First-principles data

At the r2SCAN0 level, Mg3Nb6O11 (P-3m1) shows a magnetization M of 0.00 μB per atom.
According to DFT-r2SCAN, triclinic ordered Ba0.4375Sr0.5625O2 (#1) has a formation energy from the elements of -2.07 eV per atom.
According to DFT-r2SCAN, Rb4Nb9O16 (Fmm2) has a formation energy from the elements of -2.48 eV per atom.
According to DFT (LDA), monoclinic Zn24S23 (#6) has a volumetric mass density of 4.40 g cm⁻³ and a formation energy with respect to competing phases of 33 meV atom⁻¹.
At the DFT-r2SCAN level, tetragonal ordered W0.5Mo0.5B (#109) shows a formation energy from the elements of -0.46 eV per atom.
At the r2SCAN0 level, triclinic Sr8Ca7CrO16 (#2) shows a formation energy from the elements of -2.95 eV per atom.
According to DFT-r2SCAN, cubic CaIrSi (#198) has a mean atomic volume of 21.1 Å³ per atom.
According to DFT-r2SCAN, a (0001) slab of trigonal HfTaAuN (#164) has a workfunction of 4.37 eV.
At the DFT-HSE06 level, NiAs-type MgSe (#194) shows a computed bandgap of 3.37 eV. When MgSe (zinc blende, F-43m) is measured, the band gap is 4.05 eV (300 K).
According to DFT-HSE06, orthorhombic BaSi2O2N2 (#60) has a computed smallest valence-to-conduction band separation at the same k-point of 4.43 eV and a computed E_g^SOC of 4.44 eV. Experimentally, BaSi2O2N2 (phase not stated) has a band gap of 6.6 eV.
According to r2SCAN+rVV10, a (102) slab of tetragonal LaZnSbO (#129) has a VBM depth below vacuum of 3.50 eV.
According to DFT-r2SCAN, the (001) surface of V2RuPd (P4/nmm) has a r2SCAN E_ads(H2O, molecular) of -0.32 eV.
According to DFT-r2SCAN, tetragonal Cr2B (#140) has a bulk modulus B of 314 GPa.
At the r2SCAN+rVV10 level, monoclinic CsHf25C20Sb10 (#12) shows a mean atomic volume of 18.4 Å³ per atom.
According to DFT-r2SCAN, tetragonal TcAlSi (#107) has a volumetric mass density of 6.34 g cm⁻³ and a cohesion energy of 5.51 eV per atom.
At the DFT-r2SCAN level, a neutral Cd vacancy defect (Vac(Cd)) in triclinic Cd3Zn4Al4Se12 (#1) shows a vacancy-induced Δμ_tot of 0.00 μ_B.
At the r2SCAN+U level, rutile-type CoF2 shows a shear modulus μ of 31 GPa and a modulus of elasticity in tension of 86 GPa. Experiment gives it a shear modulus of 39.22 GPa (rutile, 298 K, Hill average from single-crystal elastic constants, resonance).
At the DFT-r2SCAN level, La7Cu8RhO16 (P-1) shows a bulk modulus B of 84 GPa.
According to DFT-r2SCAN, cubic Ir2Cd3 (#213) (remark: with most of the surface rearranged) has an area-averaged γ of the equilibrium crystal shape (ECS) of 1.04 J/m², a Wulff shape flatness of 1, an equilibrium crystal shape (ECS) elongation of 1, a sphericity (Wulff construction) of 0.97 and a formation energy of a 5 nm nanoparticle of 0.192 eV per atom.
At the DFT-r2SCAN level, orthorhombic ZrGe2 (#65) shows a bulk modulus B of 116 GPa.
At the DFT-r2SCAN level, orthorhombic NaSiBO4 (#29) shows a bulk modulus B of 87 GPa.
According to DFT-r2SCAN, tetragonal V5S4 (#87) has a magnetization M of 0.00 μB per atom.
At the PBEsol, at the ground state's structure level, monoclinic NaGdI4 (#10) shows an estimated energy of the trivalent cerium 5d state below the bottom of the conduction band of 0.74 eV.
At the DFT-r2SCAN level, a (011) slab of orthorhombic Gd2GaHf3N3 (#63) shows a workfunction of 3.34 eV.
According to DFT-HSE06, hexagonal Sc2(CN2)3 (#193) has a computed bandgap of 3.84 eV.
At the DFT-r2SCAN level, MgZnSeS (P3m1) shows a bulk modulus B of 62 GPa.
At the r2SCAN+rVV10 level, tetragonal LiGaAl2As2Se2 (#115) shows a formation energy from the elements of -0.87 eV per atom.
At the learned potential, on a structure that it relaxed and DFT didn't level, a (11-1) slab of monoclinic Cu5Si2S7 (#9) shows a ML-potential ΔE_ads(OH) on the ML-relaxed, not DFT-relaxed, structure of 0.21 eV.
According to DFT-r2SCAN, the (001) surface of IrTa7Nb7ReO40 (Cm) has a surface energy per unit area of 0.70 J/m².
At the DFT-HSE06 level, LiCu7Mo3O16(ClO4) (P1) (remark: the magnetic order is undecided) shows a magnetization M of 0.03 μB per atom.
At the HSE06+D3 level, orthorhombic PtMo17S36 (#38) shows a volumetric mass density of 5.48 g cm⁻³ and a formation energy with respect to competing phases of 79 meV atom⁻¹.
At the the study of a defect (r2SCAN, against HSE06's band edges) level, P at the S position (P(S)) in rhombohedral ordered Cd0.25Zn0.75Se0.25S0.75 (#160) shows an E_f(defect) at E_F = (E_V + E_C)/2 for the most favorable chemical potentials of 0.68 eV.